Crystal & Space group & Case & Functional & Remark & Result \\
\hline
a free-standing (101) film of 6 cation layers cut from tetragonal (P42/nmc) ZrO2 & - & indexed on a 3.6 × 3.6 × 5.2 Å cell, bare, doped with 2 Nd for Zr and 1 O vacancy per 45 Å² cell, dopants in the second cation layer & r²SCAN+rVV10 & not checked against measurements & solution energy of neodymium for host + hexagonal Nd$_{2}$O$_{3}$ → Nd-doped host + monoclinic ZrO$_{2}$ -0.465 eV per Nd; change in vacuum-level offset upon doping (face nearer the dopants minus far face) -1.21 eV \\
periclase (magnesium monoxide) & - & N at the O position next to Li at the Mg position, charge +3, spin 1/2, about Cs symmetry, nucleus: Li with 3 O at 1.84 to 1.85 Å, 1 N at 1.86 Å and 3 Mg at 2.45 Å, part of the defect, 1.86 Å from the atom with the most spin & DD-PBE0 on HSE06 geometries & - & contact hyperfine coupling to the lithium-7 nucleus 27.3 MHz; anisotropic ⁷Li hyperfine constant b (A∥ = a + 2b) 5.20 MHz; e²qQ/h for ⁷Li -0.38 MHz; net spin within the atom's Voronoi cell 0.032 electrons \\
a-SiO$_{2}$ (4.1 OH/nm²) & - & band of the Si-O stretch of O bonded to Hf and Si (mixed with the symmetric Hf-O stretch of O bonded to Hf and Si; motion of the slab's own bonds; the higher in wavenumber of 2 such; one mode per cell) at the reacting site before the step (O)2HfCl2* + H2O → (O)2HfCl(OH)* + HCl (earlier: HfCl4 binds at O-H and loses Cl as HCl, then the grafted group loses Cl as HCl to another O-H), 1.5 nm² cell & r²SCAN+rVV10 & one small patch, and a learned potential made the glass & average length of the stretching bonds 1.597 angstrom; bond-projected interatomic force constant in Cartesian coordinates 27.8 eV/Å²; band composition (share of the assigned motion) 57 % \\
gas-phase reaction Ti(vinyl)(OMe)3 → Ti(OMe)3 + vinyl & - & - & a collision-limit estimate on PBE0-D3(BJ) & not checked against measurements & maximum possible log10 k∞ at 200 °C, k∞ in s⁻¹ -9.5; maximum possible log10 k∞ at 300 °C, k∞ in s⁻¹ -4.4; maximum possible log10 k∞ at 400 °C, k∞ in s⁻¹ -0.8 \\
an α-In2Se3-type monolayer of In2S3 & - & in a form with sixfold metals and the middle anion off-centre, on the polar form's lattice & r²SCAN & not checked against measurements & energy difference ΔE with respect to the polar phase 19.28 meV per 5-atom cell \\
In substituting for Cu at the (112)[1-10] symmetric tilt grain boundary in θ-CuAl2 & - & one solute atom per 0.83 nm² & GGA-PBEsol & not checked against measurements & impurity segregation energy at the most favourable site with respect to a substitutional lattice site in bulk CuAl$_{2}$ (negative = exothermic) -0.50 eV \\
dangling bond on Si back-bonded to one Ge, one O and one Si near the interface between SiO$_{2}$ and Si$_{0.5}$Ge$_{0.5}$(001) strained to the Si lattice & - & 0.7 Å into the Si0.5Ge0.5 from interface 2, total charge 0, reaction: Si• + H2O → Si-OH + H & HSE06 + transition-state theory with a kT/h prefactor & one path at one site in one model; the bonds that change differ from those named; the released atom ends up bonded, not free; only one step of a longer route, starting from an intermediate; not checked against measurements & log10(k$_{reverse}$ [s⁻¹]) at 125 °C, incl. ZPE 4.2; log10(k$_{reverse}$ [s⁻¹]) at 400 °C, incl. ZPE 8.0 \\
amorphous Ga-Zn-O with Ga:Zn = 2:1 & - & O atom (bonded to 2 Ga and 1 Zn; 2.95 Å from the defect) at an O vacancy holding two H (charge +2; as one H on metal and a hydroxyl; the missing O was bonded to 2 Ga and 1 Zn; nearest metals Zn at 1.7 Å, Ga at 1.8 Å, Ga at 3.1 Å, Ga at 3.3 Å and Ga at 3.3 Å) & HSE06 on r²SCAN geometries & such values missed their lab check; a learned potential made the glass; includes a lasting rearrangement of the glass & ¹⁷O C_Q 5.75 MHz \\
interstitial O in amorphous In-Ga-Zn-O with an In:Ga:Zn atomic ratio of 3:1:1 & - & at a site where it rests at charge 0 as a peroxide ion, with O bonded to Zn at 1.99 Å, In at 2.18 Å, and O bonded to In at 2.15 Å, In at 2.24 Å, In at 2.64 Å, Fermi level at the conduction band minimum, against ½O2 & r²SCAN & a learned potential made the glass; not checked against measurements, and a related check on crystals missed; one site in one model & E$_{f}$ (q = 0) 0.45 eV \\
4H-carborundum & - & Cl at the C position next to a C-on-Si antisite, on the hexagonal site of C and the quasi-cubic site of Si, net spin 0 μB at charge +3 and 1 μB at charge +2, in a metastable form at charge +2 & DD-r²SCAN & - & (+3/+2) thermodynamic transition level above the valence band edge 1.00 eV; (+3/+2) thermodynamic transition level below the conduction band edge 2.50 eV \\
interstitial O near the interface of nitrided SiO2 on Si(110) & - & 0.4 Å into the amorphous SiO2 from interface 2, bonded to 2 Si at charge 0, Fermi level at the VBM of Si, against O2 molecules & r²SCAN & one site in one model; the defect moves or rebonds away from this site; not checked against measurements & E$_{f}$ (q = 0) -3.96 eV \\
cubic niobium(III) nitride & Fm$\bar{3}$m, #225 & under a constant hydrostatic tension of 2 GPa, in shear on (110) along [1-10], other stresses relaxed, stress and strain counted from the hydrostatic state & r²SCAN & in r2SCAN the structure is unstable, or nearly so, even before it's strained & normal strain ε$_{n}$ across the shear plane at γ = 21% 9.7 % \\
zinc-blende GaAs & F-43m & Au on Ga's site, in its lowest form at each charge & r²SCAN & - & lowest principal value of the force dipole tensor at defect charge q = -1, Fermi level at the top of the valence band (positive when it dilates the crystal) -1.6 eV; intermediate principal value of the elastic dipole tensor (positive = expansive) for charge state -1, Fermi level at the VBM 3.7 eV; highest principal component of the elastic dipole tensor, P$_{max}$ (charge state -1, Fermi level at the valence band maximum, positive for expansion of the host) 3.7 eV \\
O2 adsorbed on bare Ge(111), with adatoms and rest atoms (2×2) & - & coverage 0.60 per nm², reacted: 2 of its O on 1 Ge, inserted into a surface bond, and in the surface 1 Ge-Ge bond opened & RPBE-D3//r²SCAN+rVV10 & the same calculation in r2SCAN+rVV10 missed its lab check; other products may be lower & reactive chemisorption energy, gas-phase reference (negative = exothermic) -1.67 eV \\
amorphous ZrB$_{2}$ with one added Ag atom & - & relaxed from the largest voids, mean over sites & PBEsol on r²SCAN geometries & the same calculation in r2SCAN missed its lab check; a learned potential made the glass; single hops understate the barrier to diffusion & lowest single-hop migration barrier 2.84 eV; insertion energy at the transition state of the easiest hop, with respect to bulk Ag 3.87 eV \\
amorphous phase of In-Ga-Zn-O with 3:2:1 cation stoichiometry & - & O atom (bonded to 2 In and 1 Zn; 3.61 Å from the defect) at an O vacancy (charge +2; the missing O was bonded to 1 In, 2 Ga and 1 Zn; nearest metals In at 2.3 Å, Ga at 2.3 Å, Ga at 2.4 Å, Zn at 2.9 Å and Ga at 3.0 Å) & r²SCAN & such values missed their lab check; a learned potential made the glass & ¹⁷O C_Q 3.65 MHz; EFG tensor asymmetry 0.70 \\
reaction Ru(Me-amd)2(CO)2* → Ru(CH3NC(CH3)NCH2)(Me-amd)(CO)2* + H* on Ru(0001) precovered with 5.7 NH per nm² & - & 1.59 nm² cell, Me-amd: N,N'-dimethylacetamidinate & rev-vdW-DF2 & - & length of the breaking C-H bond in the transition state 1.49 angstrom; ν‡ (magnitude of the imaginary frequency, fixed slab) 881 cm-1; net charge on the adsorbate at the saddle point (Bader partitioning) -1.20 e; zero-point energy contribution to the forward activation barrier -0.14 eV \\
Si(110):H (1 H per top Si) & - & etch step (*Si)Si(OH)3 + HF(g) → *SiH + SiF(OH)3(g) (HF breaking the last Si-Si back bond; once the site has reacted with 2 H2O), 1.25 nm² cell & HSE06-D3(BJ)//r²SCAN+rVV10 with a CCSD(T) cluster correction & r2SCAN+rVV10 missed its lab check on barriers & forward barrier from the adsorbed state 1.85 eV; relative TS energy (separated reactants = 0) 1.43 eV \\
β-phase Si$_{3}$N$_{4}$ (0001) surface with areal densities of 6.0 OH/nm² and 6.0 NH/nm² & - & band of the Si-O stretch of OH bonded to Si (mixed with the antisymmetric Si-N stretch of NH bonded to two Si; one mode per cell) at the reacting site after the step O-H* + HfCl4 → O-HfCl3* + HCl, 1.5 nm² cell & GGA-PBEsol & such values missed their lab check in r2SCAN+rVV10; the product may have lower forms & harmonic frequency 878 cm-1 \\
Ca on Ga's site with added H near the interface of Al2O3 on GaN(0001) & - & 3.3 Å into the GaN from interface 1, the Ga face, (0001), of GaN against Al2O3 & TASK & one site in one model; one charge is only metastable; involves a charge at which the stack's own anions bond to each other; its depth differs with its charge; the same calculation in HSE06 missed its lab check & (+2/0) charge transition level above the VBM of GaN -0.34 eV \\
Al in place of Ti at the (101) twin boundary in C54-phase TiSi$_{2}$ & - & 1.24 solute atoms per nm², with a the shortest axis and c the longest & r²SCAN & not checked against measurements & segregation energy at the most favourable site relative to the corresponding bulk TiSi$_{2}$ site, negative if bound -0.22 eV \\
amorphous In2O3 & - & O atom (bonded to 4 In; 2.71 Å from the defect) at an O vacancy (charge +2; the missing O was bonded to 4 In; nearest metals In at 2.2 Å, In at 2.6 Å, In at 2.7 Å, In at 2.8 Å and In at 3.6 Å) & LAK on r²SCAN geometries & such values missed their lab check; a learned potential made the glass; includes a lasting rearrangement of the glass & ¹⁷O C_Q 2.66 MHz \\
vapor-phase ligand metathesis of GeCl$_{4}$ with GeH$_{4}$ giving GeHCl$_{3}$ and GeH$_{3}$Cl & - & - & PBE0-D3(BJ)//ωB97X-D3(BJ) & not checked against measurements & ΔH$_{r}$(T = 298 K) -6.9 kJ mol⁻¹ \\
Mg on Hf's site near the interface of monoclinic HfO2(001) on amorphous SiO2 & - & 1.2 Å into the monoclinic HfO2 from interface 2, at a site bonded to 7 O & HSE & one site in one model; involves a charge at which the stack's own anions bond to each other; this method missed its lab check & height of the +2/0 charge-state transition level above the valence band maximum of monoclinic HfO$_{2}$ 1.37 eV; E$_{CBM}$(monoclinic HfO$_{2}$) − ε(+2/0) 4.31 eV; (+2/0) charge transition level above the VBM of amorphous SiO$_{2}$ 1.98 eV; CTL (+2/0) depth below the a-SiO$_{2}$ CBM 5.49 eV; height of the 0/-1 charge-state transition level above the valence band maximum of monoclinic HfO$_{2}$ 1.74 eV; E$_{CBM}$(monoclinic HfO$_{2}$) − ε(0/-1) 3.95 eV \\
Ta(110) with a terrace Br density of 0.8 per nm² & - & etch step *Ta + *Br → TaBr(g) (the Ta is an adatom, and takes Br from the terrace), 1.23 nm² cell & r²SCAN+rVV10 & not checked against measurements; the open-shell product is less sure & ΔE$_{r}$ for forming the separated products 7.32 eV \\
ZrO$_{2}$($\bar{1}$11) (monoclinic, hydroxylated, bridging OH at 4.5 nm⁻²) & - & reacted dicobalt hexacarbonyl tert-butylacetylene (rearranged), coverage 0.75 per nm² & r²SCAN on r²SCAN+rVV10 geometries & other products may be lower & ΔE$_{vac}$ relative to the adsorbate-free surface -0.28 eV \\
BaF$_{2}$ surface with (111) orientation & - & reaction Ba(OCH3)2* → Ba vacancy + Ba(OCH3)2(g) at a top Ba atom (originally bonded to 7 F), 1.48 nm² cell & ωB97M-V//r²SCAN+rVV10 & not checked against measurements & energy to desorb the etch product 5.91 eV \\
fluorinated monoclinic HfO2(-111), with 18.3 F per nm² & - & reaction Hf(SCH3)3* + F* + CH3SH(g) → Hf(SCH3)4* + HF(g) at a top Hf atom (originally bonded to 6 F; already out on the surface, 6.3 Å from its lattice site), in a rebuilt form of the surface, 1.31 nm² cell & ωB97M-V//r²SCAN+rVV10 & not checked against measurements; includes a rearrangement of the surface; the surface has many rebuilt forms, and lower ones may exist; the surface is metastable, as it has a lower form & ligand-uptake reaction energy 0.80 eV \\
cubic Y2O3 & Ia-3 & F on O's site, net spin 1 μB at charge 0 and 0 μB at charge -1, in a metastable form at charge -1 & HSE & a lower electronic state was found; such energies were too low in their lab check & vertical optical transition energy for electron ionization at q = -1 1.05 eV \\
P diffusion in bulk fcc Rh & - & - & GGA-PBEsol & the same calculation in r2SCAN missed its lab check & energy of P in the substitutional position above its ground-state configuration there 0.00 eV; energy of the P_Rh–V_Rh pair relative to the most stable P state there 1.72 eV; relative energy of the P interstitial or interstitialcy, referenced to the most stable P state there 1.43 eV \\
orthorhombic Hf0.5Zr0.5O2 between TiN(111) electrodes & - & Al on Zr's site (2.8 Å into the orthorhombic Hf0.5Zr0.5O2 from the electrode's outer plane that the polarization points towards; nearest its centre are Al at 0.0 Å, O at 1.8 Å and O at 1.9 Å) in a stack & PBEsol on r²SCAN geometries & atoms' shifts narrowly missed their lab check; one small model of the interface; the stack's own moments are left out & defect-induced O 1s core-level binding-energy shift without final-state effects, for an individual atom 1.8 Å from the defect centre -0.28 eV; defect-induced initial-state O 1s binding-energy shift for one atom 1.9 Å from the defect center (lower-valued of 2 site types at that distance) -0.27 eV; defect-induced ΔE$_{B}$(O 1s) (initial state, one atom 1.9 Å from the defect center, higher of 2 distinct values there) -0.12 eV; defect-induced O 1s core-level binding-energy shift without final-state effects, for an individual atom 2.6 Å from the defect centre -0.26 eV; defect-induced O 1s core-level binding-energy shift without final-state effects, for an individual atom 2.8 Å from the defect centre -0.59 eV; defect-induced Ti 2p core-level binding-energy shift without final-state effects, for an individual atom 2.9 Å from the defect centre 0.24 eV \\
gaseous AsMe2(tBu) & - & name: (tert-butyl)dimethylarsine & binary-encounter-Bethe (BEB) theory on G0W0 levels//ωB97X-D3(BJ) & not checked against measurements & total electron ionization cross section at 70 eV 22.9 Å²; total electron ionization cross section at 100 eV 21.9 Å²; total electron ionization cross section at 200 eV 16.9 Å²; total electron ionization cross section at 500 eV 9.65 Å²; total electron ionization cross section at 1000 eV 5.79 Å² \\